Simulation summary

Within PBEsol, ZrAg3NaSe4 [P-43m, cubic] is found to have a formation energy of -0.68 eV/atom.